Relaxed structures from a DFT study of an O vacancy near the interface of amorphous SiO2 on β-Ga2O3(010)

They can include metastable forms and reference structures, such as a clean host or a free molecule. Learned potentials proposed many of the starting structures, and made any amorphous part.

A periodic cell (Ga64O175Si40, charge +2), relaxed in r2SCAN:
279
Lattice="12.2476 0 0 -2.7362 11.2917 0 0 0 24.9266" pbc="T T T"
O 1.22 3.092 0.277
O 8.698 5.089 0.354
Ga 9.849 6.622 0.359
O 9.914 2.692 0.491
Ga 6.729 5.176 0.525
O 7.785 10.491 0.578
Ga 4.077 0.918 0.657
Ga 0.186 4.521 0.704
O 8.445 8.016 0.741
O 6.098 1.298 0.793
O 5.293 4.185 0.75
O 4.573 7.033 0.785
O 3.885 9.567 0.762
O 1.1 6.097 0.898
O 2.18 0.632 1.013
O 0.756 8.81 1.011
Ga 5.483 10.308 0.959
Ga -2.214 11.186 0.994
Ga 2.867 6.387 1.218
O -1.49 6.799 1.988
Ga 0.4 7.441 2.196
Ga 2.766 9.493 2.162
O -2.222 9.759 2.198
O -0.043 1.159 2.312
O 3.742 2.132 2.348
Ga 4.466 3.816 2.256
O -0.76 4.11 2.276
O 6.914 5.911 2.303
O 6.31 8.924 2.33
O 1.751 10.973 2.342
Ga 7.054 1.504 2.379
Ga 1.828 1.804 2.407
O 7.811 3.19 2.409
Ga 9.72 3.352 2.424
Ga 5.626 7.204 2.41
Ga 8.27 9.049 2.431
O 8.331 0.163 2.463
O 3.151 5.098 2.493
O 2.425 7.649 2.561
Ga 9.866 6.539 3.631
Ga 7.229 4.569 3.743
Ga -1.089 9.931 3.697
Ga 11.209 0.846 3.791
O 9.219 4.8 3.757
O 8.579 7.845 3.812
O 0.037 8.491 3.773
O 3.917 9.615 3.787
O 2.243 0.401 3.893
Ga 4.258 0.672 3.869
O 6.082 1.295 3.915
O 9.99 2.216 3.878
O 1.491 2.952 3.856
O 5.412 3.976 3.864
Ga 0.225 4.275 3.859
O 0.85 6.015 3.89
O 4.706 6.9 3.945
Ga 5.74 10.185 3.884
O 7.801 10.39 3.862
Ga 2.851 6.284 4.001
O -1.478 6.701 5.248
Ga 1.736 1.698 5.323
Ga 0.352 7.321 5.326
Ga 8.331 9.056 5.318
Ga 2.962 9.355 5.315
O -2.077 9.659 5.286
O 8.331 0.041 5.417
O -0.091 1.045 5.374
Ga 7.113 1.413 5.411
O 3.741 1.952 5.393
O 7.743 3.156 5.4
Ga 9.7 3.379 5.398
Ga 4.389 3.709 5.369
O -0.739 4.009 5.407
O 7.004 5.665 5.381
Ga 5.763 7.011 5.439
O 2.342 7.584 5.449
O 6.321 8.801 5.371
O 1.713 10.702 5.39
O 3.147 5.065 5.453
O 1.507 2.829 6.845
Ga 9.763 6.447 6.757
O 8.527 7.811 6.788
Ga -1.079 9.807 6.824
Ga 5.793 10.094 6.85
O 2.261 0.287 6.9
Ga 4.243 0.571 6.895
Ga 11.142 0.81 6.879
O 6.075 1.157 6.921
O 9.899 2.143 6.896
O 5.369 3.867 6.948
Ga 7.218 4.432 6.873
O 9.187 4.688 6.883
O 0.886 5.935 6.944
O 0.113 8.424 6.903
O 3.951 9.522 6.893
O 7.806 10.332 6.899
Ga 0.237 4.171 6.995
Ga 2.872 6.221 6.954
O 4.756 6.815 6.978
Ga 1.719 1.58 8.241
O -1.538 6.628 8.337
Ga 8.332 8.98 8.262
O 8.319 0.015 8.392
O -0.093 0.884 8.424
Ga 7.05 1.345 8.45
O 3.747 1.898 8.444
Ga 9.817 3.355 8.364
Ga 0.328 7.149 8.407
O 6.328 8.771 8.431
Ga 2.929 9.314 8.41
O -2.098 9.581 8.375
O 7.717 3.064 8.46
Ga 4.371 3.679 8.487
O -0.687 3.92 8.506
O 3.145 5.055 8.489
O 6.996 5.578 8.474
Ga 5.799 6.964 8.479
O 2.371 7.536 8.469
O 1.701 10.669 8.48
O 1.427 2.584 9.756
O 8.5 7.771 9.751
Ga 5.755 10.104 9.793
Ga 7.225 4.346 9.947
O 9.226 4.575 9.855
Ga 9.754 6.382 9.853
Ga -1.071 9.68 9.899
O 2.272 0.133 10.008
Ga 4.181 0.606 9.964
Ga 11.257 0.74 10.009
O 6.038 1.085 10.002
O 10.082 2.103 10.023
O 0.798 5.922 9.999
Ga 3 6.376 9.988
O -0.079 8.194 9.981
O 3.933 9.521 9.964
O 5.387 3.847 10.101
O 4.864 6.803 10.07
O 7.725 10.341 10.076
Ga 1.293 4.245 10.384
O 2.95 4.819 11.13
Ga 8.204 8.837 11.232
Ga 1.796 1.601 11.299
Ga 9.601 3.34 11.262
O 3.619 1.892 11.4
O 7.798 3.081 11.424
O 2.37 7.516 11.385
O -2.28 9.559 11.402
O 8.197 0 11.475
Ga 6.987 1.434 11.532
Ga 4.231 3.613 11.544
O 7.237 5.809 11.498
O 6.167 8.867 11.535
O 0.053 0.781 11.644
Ga 0.516 7.146 11.586
Ga 2.991 9.204 11.556
O 9.917 6.216 11.675
Ga 5.76 6.954 11.665
O 1.607 10.418 11.773
O 1.034 3.27 12.088
Si 8.524 6.318 12.497
Si -2.205 10.742 12.514
Si 5.509 10.05 12.566
O 0.179 5.651 12.717
O -0.033 8.514 12.682
O 10.694 3.37 12.797
O 8.138 7.849 12.787
O -0.671 11.102 12.877
O 5.913 1.567 12.951
Si 0.075 4.13 13.049
O 4.08 9.535 12.983
Si 0.565 9.957 12.977
O 4.735 6.562 13.06
O 4.826 3.952 13.389
O 6.505 10.49 13.715
O 8.583 5.398 13.809
O 9.123 10.406 13.762
Si 5.78 2.677 14.076
Si 4.506 5.472 14.196
Si 10.777 2.784 14.452
O 7.212 3.272 14.469
O 1.11 9.976 14.489
O 10.674 1.205 14.634
O -0.004 3.487 14.558
Si 7.803 10.873 14.582
O 3.003 5.449 14.802
Si 8.304 4.334 14.99
O 4.972 2.132 15.324
O 9.653 3.504 15.292
O 5.625 5.546 15.339
O 1.333 7.475 15.566
Si 1.287 9.097 15.845
O 7.665 10.107 15.966
Si 2.354 6.295 16.069
O 7.112 7.51 16.3
O 7.897 5.029 16.367
O 2.7 9.53 16.485
Si 6.615 6.002 16.56
O 5.208 9.254 16.566
O 3.648 7.079 16.678
Si 6.779 9.012 16.79
Si 4.594 2.216 16.888
O 0.171 9.493 16.941
O 3.102 1.623 17.008
O 1.639 5.261 17.113
Si 3.85 8.63 17.157
O 4.635 3.77 17.345
O 5.62 1.383 17.821
O 6.035 5.78 18.052
O 7.051 9.141 18.35
O 0.852 1.958 18.361
O 10.573 2.235 18.42
Si 2.385 1.484 18.455
O 8.022 2.093 18.509
Si 0.039 9.736 18.547
O 8.819 11.059 18.48
Si 5.248 4.5 18.676
Si 1.102 5.492 18.662
O -0.505 5.399 18.799
O 3.75 8.594 18.771
O 1.597 7.003 18.902
O -0.365 11.245 18.906
Si 11.771 1.302 18.969
O -1.134 8.747 19.016
Si 6.522 1.879 19.085
Si 9.29 2.744 19.269
O 9.415 4.345 19.43
O 1.394 9.489 19.396
Si 7.889 10.049 19.367
O 3.192 2.423 19.488
O 6.115 3.404 19.488
Si 2.385 8.225 19.584
O 4.109 4.928 19.729
O 1.636 4.487 19.822
Si 10.588 5.339 19.942
O 9.883 6.761 20.135
Si 10.183 8.326 20.248
O 6.373 0.847 20.312
Si 3.038 3.827 20.305
O 8.771 9.068 20.26
O 6.934 10.889 20.358
O 11.68 1.241 20.601
O 9.265 2.151 20.774
O 2.666 7.805 21.102
Si 10.182 0.894 21.221
O -0.992 4.972 21.395
O -1.359 8.745 21.643
Si 5.72 0.428 21.749
O 4.212 0.989 21.806
O 3.253 3.466 21.865
O 3.172 10.135 22.012
Si 2.861 8.621 22.482
O 10.086 0.638 22.761
Si 3.442 2.066 22.766
Si 11.101 4.313 22.849
O 6.555 1.164 22.918
O -0.168 3.039 22.945
O 1.917 1.522 22.995
O 9.546 3.838 22.987
O 4.115 7.844 23.216
Si -1.888 8.723 23.155
O 8.82 9.325 23.336
O 1.528 8.463 23.389
O 10.247 7.216 23.664
Si 0.787 2.162 23.915
O 6.389 6.358 24.057
O -0.882 9.6 24.077
O 4.081 2.249 24.21
Si 5.284 7.498 24.242
O -0.953 5.061 24.309
Si 7.017 1.497 24.385
O 7.502 3.061 24.366
O 6.225 8.89 24.395
O 1.503 10.825 24.397
O -0.143 0.926 24.502
Ga 10.21 0.926 24.511
Si 8.981 3.677 24.469
Si 0.739 9.445 24.455
Si 7.852 9.101 24.587
O 8.338 0.561 24.757

A periodic cell (Ga64O175Si40, charge +1, net moment 1 μB), relaxed in r2SCAN:
279
Lattice="12.2476 0 0 -2.7362 11.2917 0 0 0 24.9266" pbc="T T T"
O 1.205 3.083 0.159
O 8.718 5.11 0.338
O 9.912 2.704 0.447
Ga 9.777 6.696 0.438
Ga 6.713 5.114 0.51
O 7.643 10.49 0.534
Ga 0.194 4.517 0.607
Ga 4.082 0.898 0.663
O 5.235 4.186 0.737
O 6.085 1.329 0.799
O 4.572 7.029 0.779
O 8.391 8.041 0.756
O 3.943 9.597 0.781
O 1.095 6.088 0.883
O 2.189 0.641 1.014
O 0.566 8.781 0.973
Ga 5.539 10.354 0.958
Ga -2.191 11.195 0.988
Ga 2.859 6.394 1.202
O -1.523 6.798 2.03
O -0.747 4.112 2.197
Ga 0.385 7.437 2.193
Ga 2.857 9.524 2.204
O -2.25 9.765 2.175
O -0.031 1.163 2.305
Ga 4.437 3.818 2.256
O 6.912 5.895 2.273
O 6.311 8.927 2.347
O 1.752 10.943 2.345
Ga 7.062 1.522 2.379
Ga 1.845 1.769 2.448
O 3.749 2.118 2.35
O 7.81 3.212 2.373
Ga 9.727 3.373 2.383
Ga 5.636 7.202 2.388
O 8.339 0.187 2.474
O 3.132 5.114 2.492
O 2.414 7.689 2.512
Ga 8.251 9.059 2.463
Ga 7.219 4.568 3.736
O 9.224 4.805 3.74
Ga 9.858 6.551 3.682
Ga -1.102 9.928 3.683
Ga 11.212 0.871 3.787
O 9.995 2.241 3.838
O 5.395 3.986 3.847
Ga 0.249 4.288 3.765
O 0.843 6.041 3.849
O 8.574 7.862 3.841
O 0.018 8.493 3.768
O 3.937 9.633 3.817
O 2.241 0.393 3.886
Ga 4.265 0.667 3.867
O 6.083 1.298 3.905
O 1.505 2.958 3.854
O 4.703 6.919 3.919
Ga 5.759 10.209 3.906
O 7.803 10.416 3.86
Ga 2.846 6.317 3.988
O 7.729 3.178 5.348
Ga 9.695 3.43 5.345
Ga 4.359 3.727 5.349
O -0.722 4.034 5.315
O 6.991 5.69 5.343
O -1.479 6.716 5.287
Ga 0.347 7.344 5.324
Ga 2.964 9.381 5.341
O -2.078 9.685 5.275
O 8.329 0.065 5.427
O -0.082 1.079 5.361
Ga 7.104 1.432 5.413
Ga 1.748 1.692 5.354
O 3.733 1.962 5.365
O 3.123 5.092 5.441
Ga 5.76 7.043 5.42
O 2.337 7.614 5.417
O 6.333 8.829 5.374
Ga 8.336 9.079 5.362
O 1.698 10.711 5.386
O 9.924 2.185 6.829
Ga 0.307 4.222 6.833
Ga 7.19 4.458 6.838
O 9.179 4.721 6.815
Ga 9.771 6.484 6.818
O 8.552 7.861 6.843
Ga -1.083 9.852 6.818
O 2.242 0.334 6.891
Ga 4.219 0.582 6.9
Ga 11.17 0.852 6.883
O 6.049 1.156 6.903
O 1.524 2.854 6.859
O 5.345 3.876 6.907
O 0.887 5.982 6.908
O 4.752 6.86 6.949
O 0.099 8.46 6.886
O 3.957 9.549 6.902
Ga 5.807 10.125 6.88
O 7.83 10.38 6.882
Ga 2.89 6.263 6.954
Ga 1.73 1.645 8.336
O 7.671 3.058 8.344
Ga 9.706 3.335 8.304
O -0.718 3.978 8.323
Ga 8.34 9.074 8.328
O 8.335 0.047 8.394
O -0.083 1.003 8.433
Ga 7.024 1.329 8.439
O 3.718 1.913 8.423
O 6.933 5.599 8.422
O -1.512 6.637 8.401
Ga 0.341 7.236 8.405
O 2.341 7.563 8.429
O 6.346 8.818 8.414
Ga 2.949 9.325 8.431
O -2.077 9.63 8.37
Ga 4.369 3.68 8.466
O 3.17 5.069 8.469
Ga 5.787 7.026 8.475
O 1.691 10.67 8.469
O 9.156 4.618 9.627
O 1.417 2.825 9.827
O 8.521 7.799 9.793
Ga 5.803 10.146 9.84
O 10.109 2.253 9.939
Ga 7.195 4.345 9.877
Ga 9.674 6.372 9.88
Ga -1.078 9.743 9.912
O 7.801 10.398 9.935
O 2.246 0.227 9.959
Ga 4.193 0.594 9.957
Ga 11.225 0.831 10.018
O 6.043 1.097 9.992
O 5.384 3.784 10.043
Ga 0.145 4.176 9.954
O 0.898 5.9 9.976
Ga 2.902 6.254 9.964
O 4.758 6.984 9.979
O -0.066 8.246 9.989
O 3.948 9.621 9.953
Ga 1.829 1.794 11.316
O 3.678 1.855 11.328
O 7.819 3.182 11.299
Ga 9.663 3.561 11.268
O 2.425 7.555 11.341
Ga 8.152 8.831 11.296
O 8.249 0.149 11.444
O 3.627 5.199 11.449
O -2.324 9.637 11.371
Ga 7.043 1.546 11.491
O 7.013 5.758 11.451
O 6.287 9.11 11.55
Ga 3.046 9.25 11.543
O 0.119 0.905 11.612
Ga 4.279 3.531 11.596
Ga 5.213 6.336 11.617
Ga 0.618 7.17 11.563
O 9.679 5.748 11.699
O 1.562 10.367 11.753
Si 8.283 6.174 12.495
Si -2.23 10.829 12.477
O 1.792 3.202 12.574
Si 5.561 10.21 12.561
O 0.488 5.647 12.735
O 8.27 7.742 12.748
O -0.067 8.45 12.675
O 10.348 2.813 12.769
O 5.929 1.641 12.895
O 4.119 9.669 12.937
O -0.693 11.053 12.906
Si 0.523 9.905 12.96
Si 0.784 4.207 13.232
O 4.941 6.643 13.364
O 4.903 3.932 13.494
O 8.995 10.486 13.642
O 8.239 5.324 13.847
O 6.405 10.752 13.799
Si 5.818 2.623 14.138
Si 10.752 2.77 14.319
Si 4.547 5.422 14.315
O -0.036 3.539 14.426
O 1.097 9.904 14.468
Si 7.777 10.97 14.617
O 7.257 3.08 14.662
O 2.973 5.369 14.81
O 10.801 1.246 14.895
Si 8.302 4.251 15.05
O 9.754 3.613 15.248
O 4.963 2.011 15.334
O 5.568 5.379 15.541
O 1.311 7.413 15.567
Si 1.268 9.041 15.827
O 7.67 10.003 15.892
Si 2.336 6.244 16.075
O 7.09 7.41 16.34
O 7.923 4.943 16.448
O 5.196 9.188 16.523
O 2.679 9.472 16.473
Si 6.636 5.9 16.652
O 3.631 7.023 16.674
Si 6.773 8.943 16.736
Si 4.597 2.112 16.899
O 0.148 9.434 16.925
O 3.098 1.533 17.015
O 1.625 5.207 17.115
Si 3.843 8.581 17.132
O 4.637 3.655 17.395
O 5.603 1.272 17.851
O 6.063 5.676 18.151
O 0.831 1.902 18.32
O 7.021 9.101 18.303
Si 2.355 1.41 18.446
O 10.55 2.183 18.393
O 8.796 11.003 18.426
O 7.997 2.018 18.507
Si 0.012 9.673 18.53
Si 5.244 4.396 18.72
Si 1.08 5.443 18.658
O 3.739 8.549 18.75
O -0.53 5.368 18.758
Si 11.748 1.243 18.92
O 1.595 6.945 18.916
O -0.42 11.172 18.902
O -1.139 8.665 19.013
Si 6.51 1.781 19.104
Si 9.27 2.686 19.241
Si 7.864 9.999 19.316
O 9.379 4.29 19.377
O 1.378 9.444 19.367
O 3.14 2.341 19.502
O 6.085 3.289 19.548
Si 2.377 8.189 19.569
O 4.084 4.839 19.744
O 1.599 4.426 19.814
Si 10.552 5.282 19.886
O 9.836 6.696 20.108
Si 10.149 8.259 20.229
O 8.749 9.023 20.216
O 6.388 0.747 20.332
Si 2.994 3.753 20.302
O 6.913 10.842 20.312
O 11.673 1.165 20.554
O 9.272 2.109 20.755
O 2.652 7.811 21.097
Si 10.177 0.835 21.183
O -1.01 4.885 21.318
O -1.411 8.656 21.636
Si 5.725 0.391 21.778
O 4.207 0.931 21.806
O 3.207 3.402 21.865
O 3.2 10.11 22.09
Si 2.841 8.589 22.499
O 10.076 0.557 22.723
Si 3.418 2.004 22.758
Si 11.089 4.227 22.771
O 6.533 1.204 22.918
O -0.242 2.901 22.851
O 9.514 3.815 22.943
O 1.897 1.441 22.97
O 4.068 7.764 23.224
Si -1.895 8.722 23.161
O 8.802 9.296 23.339
O 1.497 8.445 23.392
O 10.314 7.253 23.776
Si 0.754 2.107 23.854
O 6.367 6.291 24.038
O -0.892 9.692 23.98
O 4.063 2.205 24.195
O -0.898 5.007 24.175
Si 5.272 7.442 24.219
O 6.202 8.828 24.314
Si 6.99 1.546 24.386
O 7.477 3.12 24.375
Si 8.984 3.705 24.44
Si 0.696 9.437 24.447
O 1.523 10.784 24.433
O -0.168 0.88 24.495
Ga 10.183 0.933 24.458
Si 7.798 9.093 24.562
O 8.315 0.621 24.744

A periodic cell (Ga64O175Si40, charge +2), relaxed in HSE06:
279
Lattice="12.2476 0 0 -2.7362 11.2917 0 0 0 24.9266" pbc="T T T"
O 8.688 5.091 0.312
Ga 9.872 6.615 0.303
O 1.223 3.042 0.399
O 9.912 2.709 0.511
Ga 6.723 5.168 0.492
Ga 4.106 0.854 0.645
O 7.708 10.468 0.583
O 5.305 4.164 0.736
Ga 0.18 4.519 0.702
O 8.443 8.011 0.723
O 6.118 1.272 0.791
O 4.574 7.01 0.781
O 3.942 9.554 0.802
O 1.112 6.073 0.901
O 0.508 8.763 0.916
O 2.204 0.61 0.985
Ga 5.536 10.307 0.971
Ga -2.164 11.142 1.012
Ga 2.867 6.393 1.219
O -1.51 6.761 1.964
Ga 0.374 7.45 2.148
Ga 4.466 3.796 2.229
Ga 2.873 9.504 2.225
O -2.236 9.728 2.196
O -0.027 1.122 2.3
Ga 1.823 1.861 2.3
O 3.744 2.111 2.322
O -0.767 4.104 2.264
O 6.903 5.89 2.279
O 6.324 8.894 2.346
O 1.765 10.919 2.33
Ga 7.062 1.484 2.381
O 7.812 3.17 2.409
Ga 9.714 3.344 2.422
Ga 5.624 7.186 2.399
Ga 8.269 9.005 2.433
O 8.338 0.146 2.487
O 3.174 5.106 2.485
O 2.391 7.68 2.516
Ga 9.873 6.512 3.618
Ga 7.215 4.557 3.709
O 9.212 4.777 3.749
Ga -1.095 9.905 3.69
Ga 4.247 0.642 3.844
Ga 11.217 0.82 3.771
O 1.491 2.931 3.803
O 5.407 3.947 3.837
Ga 0.238 4.26 3.815
O 8.591 7.817 3.817
O 0.007 8.449 3.75
O 3.955 9.59 3.829
O 2.252 0.359 3.855
O 6.082 1.258 3.907
O 10.01 2.201 3.862
O 0.874 5.987 3.888
O 4.699 6.893 3.933
Ga 5.777 10.171 3.907
O 7.809 10.365 3.862
Ga 2.851 6.265 4
Ga 1.753 1.649 5.246
O -1.469 6.66 5.24
O -0.077 1.013 5.343
O 3.736 1.914 5.348
Ga 4.379 3.671 5.336
Ga 0.356 7.301 5.29
Ga 8.337 9.02 5.33
Ga 2.976 9.324 5.342
O -2.077 9.626 5.276
O 8.337 0.017 5.44
Ga 7.101 1.375 5.412
O 7.748 3.112 5.393
Ga 9.691 3.369 5.367
O -0.731 3.989 5.36
O 6.982 5.635 5.351
Ga 5.754 6.992 5.433
O 2.339 7.563 5.433
O 6.34 8.774 5.386
O 1.724 10.662 5.37
O 3.154 5.043 5.452
O 1.511 2.762 6.78
Ga 7.195 4.399 6.825
O 9.197 4.667 6.839
Ga 9.786 6.432 6.765
O 8.57 7.81 6.819
Ga -1.089 9.754 6.816
O 2.268 0.218 6.853
Ga 4.251 0.497 6.888
Ga 11.184 0.784 6.862
O 6.071 1.089 6.913
O 9.986 2.16 6.883
O 5.354 3.808 6.908
Ga 0.314 4.143 6.857
O 0.912 5.893 6.945
O 0.094 8.368 6.883
O 3.962 9.489 6.912
Ga 5.802 10.074 6.879
O 7.819 10.326 6.891
Ga 2.896 6.191 6.97
O 4.753 6.801 6.969
Ga 1.76 1.49 8.179
Ga 9.764 3.315 8.329
Ga 8.332 9.014 8.292
O -0.088 0.937 8.425
O 3.771 1.79 8.381
O 7.707 2.979 8.389
Ga 4.354 3.576 8.45
O -0.626 3.941 8.443
O 6.936 5.546 8.418
O -1.512 6.572 8.364
Ga 0.354 7.154 8.395
O 6.34 8.749 8.427
Ga 2.955 9.254 8.437
O -2.081 9.561 8.374
O 5.575 11.277 8.431
Ga 7 1.272 8.466
O 3.186 4.995 8.5
Ga 5.767 6.956 8.499
O 2.349 7.496 8.453
O 1.7 10.586 8.48
O 1.639 2.684 9.575
O 9.166 4.587 9.611
Ga 0.563 4.088 9.846
Ga 7.188 4.285 9.832
Ga 9.655 6.362 9.82
O 8.508 7.78 9.782
Ga 5.782 10.052 9.831
Ga -1.103 9.643 9.93
O 7.778 10.368 9.939
O 2.239 0.111 9.961
Ga 4.15 0.498 9.976
Ga 11.209 0.778 9.998
O 5.998 1.035 10.033
O 5.416 3.664 9.998
O 0.963 5.838 9.985
Ga 2.935 6.195 10.006
O 4.761 6.898 10.024
O -0.125 8.12 10.005
O 3.937 9.545 9.978
O 10.258 2.323 10.063
Ga 1.734 1.736 11.151
O 7.833 3.134 11.31
Ga 9.581 3.617 11.255
Ga 8.125 8.822 11.275
O 3.528 1.836 11.384
O 2.395 7.477 11.387
O 9.907 9.588 11.397
O 8.195 0.19 11.545
Ga 6.977 1.536 11.509
O 3.714 5.023 11.491
O 6.992 5.679 11.465
O 6.26 9.141 11.537
O 0.099 0.835 11.594
Ga 4.471 3.368 11.619
O 9.631 5.728 11.633
Ga 0.559 7.169 11.606
Ga 3.029 9.176 11.567
O 0.796 3.444 11.707
Ga 5.193 6.232 11.677
O 1.591 10.382 11.752
Si 8.26 6.157 12.463
Si -2.221 10.784 12.491
Si 5.523 10.194 12.58
O 5.747 2.178 12.728
O 0.03 5.734 12.674
O 8.226 7.718 12.71
O -0.051 8.52 12.668
O 10.658 3.41 12.801
Si 0 4.191 12.9
O -0.7 11.067 12.914
O 4.079 9.674 12.95
Si 0.542 9.956 12.974
O 4.946 6.793 13.351
O 9.01 10.487 13.675
O 4.956 4.198 13.788
O 8.306 5.318 13.821
O 6.404 10.668 13.815
Si 5.796 2.862 14.222
Si 10.845 2.856 14.437
O 0.107 3.493 14.385
Si 4.612 5.692 14.467
O 1.124 9.969 14.47
Si 7.765 10.967 14.603
O 10.715 1.292 14.703
O 7.299 3.137 14.714
O 3.054 5.579 14.903
Si 8.33 4.334 15.089
O 5.037 2.008 15.327
O 9.785 3.662 15.291
O 1.294 7.5 15.618
O 5.674 5.853 15.653
Si 1.284 9.124 15.847
O 7.669 10.143 15.96
Si 2.313 6.335 16.146
O 7.998 5.101 16.444
O 5.2 9.121 16.462
O 2.704 9.563 16.464
Si 6.774 6.107 16.804
O 3.556 7.101 16.84
O 7.322 7.621 16.758
Si 4.65 2.161 16.898
Si 6.754 9.132 16.865
O 0.167 9.538 16.93
O 3.125 1.658 17.011
O 1.616 5.247 17.138
Si 3.831 8.661 17.171
O 4.802 3.716 17.349
O 5.61 1.287 17.858
O 0.86 1.976 18.349
O 6.201 5.703 18.257
Si 2.39 1.489 18.444
O 10.553 2.145 18.378
O 6.729 9.66 18.365
O 8 2.057 18.458
Si -0.008 9.733 18.535
Si 5.339 4.42 18.735
Si 1.127 5.475 18.693
O 8.913 11.047 18.656
O -0.471 5.323 18.816
O 3.712 8.704 18.786
O 1.598 6.994 18.921
O -1.192 8.733 18.949
O -0.384 11.249 18.884
Si 11.798 1.329 19.004
Si 6.533 1.786 19.103
Si 9.279 2.675 19.224
O 9.46 4.265 19.43
O 1.318 9.461 19.417
Si 7.854 10.073 19.42
O 3.192 2.399 19.5
O 6.121 3.285 19.573
Si 2.363 8.242 19.582
O 4.162 4.865 19.733
O 1.685 4.493 19.855
O 8.578 8.743 19.907
Si 10.631 5.25 19.953
Si 10.081 8.252 20.123
O 9.951 6.67 20.152
O 6.406 0.747 20.323
Si 3.072 3.8 20.319
O 11.695 1.422 20.63
O 9.198 2.055 20.709
O 7.161 10.812 20.66
O 2.668 7.801 21.088
Si 10.247 0.975 21.289
O -0.941 4.895 21.404
O -1.608 8.84 21.52
Si 5.735 0.385 21.762
O 4.233 0.963 21.813
O 3.285 3.435 21.878
O 3.167 10.1 22.05
Si 2.834 8.587 22.482
O 10.135 0.933 22.836
Si 3.468 2.04 22.774
O 6.572 1.125 22.924
Si 11.133 4.308 22.879
O 1.937 1.524 23.036
O 9.582 3.834 22.994
O -0.094 3.086 23.075
Si -1.971 8.767 23.072
O 4.068 7.801 23.232
O 8.747 9.358 23.328
O 1.484 8.421 23.359
O 10.222 7.269 23.614
O -0.912 9.661 23.905
Si 0.825 2.127 23.992
O 6.358 6.331 24.026
O 4.111 2.201 24.215
Si 5.262 7.471 24.229
O 7.514 3.039 24.346
O -0.959 5.108 24.323
Si 7.034 1.477 24.383
O 6.202 8.85 24.375
Si 0.666 9.415 24.393
O 1.502 10.753 24.401
O -0.12 0.889 24.547
Si 8.982 3.669 24.458
Ga 10.228 0.936 24.589
Si 7.813 9.082 24.586
O 8.354 0.558 24.773
